crystal  space group  case  functional  remark  result
(11-20)-oriented ScCuSe2 surface  No. 156  7.8 Å thick  HISS  -  calculated minimum direct energy gap 2.729 eV
Sc2HfP2  No. 127  -  MACE-MPA-0 (machine-learned potential)  -  lowest Γ-point phonon frequency excluding acoustic modes (imaginary reported as negative) 78.82 cm-1
BaLaNiRuO6  I-4  (100) surface, 8.3 Å film  HSE  -  surface formation energy 1.1 J/m²
Ti2WSeTe5  No. 8  -  HSE  -  density of states within about 0.4 eV of the Fermi energy 0.497 states/eV per atom
KNaPH  No. 156  -  HISS  -  calculated bandgap energy 2.2 eV
AgZn2AlSe4  No. 121  -  vdW-DF-cx  -  electron band mass 0.11 m_0
Pt2SnBi  P-6m2  (11-20) surface, 4.2 Å film  r²SCAN-L  -  WF 4.0 eV
Pd3InSn  No. 12  -  SevenNet-0 (machine-learned potential)  -  V/N 18 Å³ per atom
Sc3Ir3Ge2Si  No. 157  copper at the iridium position, 1 out of 9  r²SCAN  -  density of states within about 0.4 eV of the Fermi energy 0.348 states/eV per atom
(10-10)-oriented ScZrSnC surface  No. 186  11.6 Å thick  r²SCAN+SOC  -  WF 3.3 eV
(100)-oriented Ca2Pt2Sn surface  No. 71  8.9 Å thick  HSE  -  density of states within about 0.2 eV of the Fermi energy 0.463 states/eV per atom
(001)-oriented MgCd2S3 surface  No. 71  11.3 Å thick  HSE  -  calculated minimum direct energy gap 1.451 eV
ordered TiW0.5Mo0.5S4  No. 44  neutral hydrogen interstitial defect, 24-atom supercell, elemental reference states  PET-OMAD-S (machine-learned potential)  doubtful: it includes the strain energy of another functional's geometry  formation energy -0.1 eV
CoNi2Al3  No. 123  neutral antisite cobalt on the aluminum sublattice (site 2 of 3), cell size N_atoms = 48  PBEsol+DMFT  -  max. long-lived d moment (PM state) 1.444 μ_B; max. instantaneous d moment 1.772 μ_B
Nb3AsTe3  P63/m  Se substituting for Te, 1 in 18  GGA-PBEsol  -  substitutional energy -0.7 eV
Ge2BiInTe5  No. 156  -  HISS  -  density of states within about 0.4 eV of the Fermi energy 0.230 states/eV per atom
tetragonal SrCuO2  -  barium at the strontium position, 1 out of 8  r²SCAN  -  density of states within about 0.4 eV of the Fermi energy 0.183 states/eV per atom
Y3Au4Si4  No. 71  neutral antisite gold on the silicon sublattice (3-fold site), cell size N_atoms = 33  r²SCAN  -  density of states within about 0.4 eV of the Fermi energy 0.382 states/eV per atom
Fe3Ge  No. 225  aluminum at the germanium position, 1 out of 8  r²SCAN  -  cell length a 5.754 angstrom; mean dopant–neighbour distance over the 8 closest atoms 2.505 angstrom; relative change in volume per atom 0.077 %
HfZrTi4N6  P3m1  neutral Zr vacancy, 48-atom cell, from the pure elements  r²SCAN  -  formation energy 2.5 eV
Cs3RbK2Sb2  P3m1  (11-20) surface, 9.2 Å film  GGA-PBEsol  -  electron affinity (EA) 2.4 eV
GdIr2Si2  I4/mmm  Ga substituting for Si, 1 in 10  GGA-PBEsol  not the ground state  density of states within about 0.4 eV of the Fermi energy 0.385 states/eV per atom; electron spin polarization in an energy window around EF -11.96 %; M_tot per cell 35.03 μ_B; maximum site-projected spin moment 6.971 μ_B
MgMnBi2S4Br2  C2/m  -  GGA-PBEsol  not the ground state  electron band mass 0.81 m_0
NbSe2IBr  No. 2  chlorine at the iodine position, 1 out of 6  HSE06+D3(BJ)  -  substitutional energy -0.4 eV
(11-20)-oriented LaScSe2 surface  No. 166  4.0 Å thick  r²SCAN+D3(BJ)+SOC  doubtful  density of states within about 0.2 eV of the Fermi energy 0.898 states/eV per atom
Y3CuZnAg  No. 139  -  r²SCAN  -  ρ_calc 6.210 g cm⁻³; mean NN distance 3.059 angstrom; average distance between Zn and its 8 nearest neighbours 3.105 angstrom; average distance between Ag and its 8 nearest neighbours 3.105 angstrom
ordered Ga0.8Al0.2P0.8As0.2  No. 119  -  PET-OMAD-S (machine-learned potential)  -  incompressibility 76 GPa
(001)-oriented CrBr2 surface  No. 136  9.4 Å thick  HSE  -  ionization energy 6.3 eV
Sc4SiTe3  No. 139  antimony at the silicon position, 1 out of 4  BEEF-vdW  -  density of states within about 0.4 eV of the Fermi energy 0.534 states/eV per atom
Ag3Cu2Al3  No. 156  neutral antisite aluminum on the copper sublattice (next to 3 Ag and 9 Cu), 32-atom supercell, elemental reference states  PET-OMat-S (machine-learned potential)  -  formation energy -0.8 eV
TaVFe2P2  No. 31  -  HSE03  -  density of states within about 0.4 eV of the Fermi energy 0.291 states/eV per atom
(110)-oriented Mn2CoZn surface  No. 216  4.0 Å thick  AM05  -  maximum site-projected spin moment 3.970 μ_B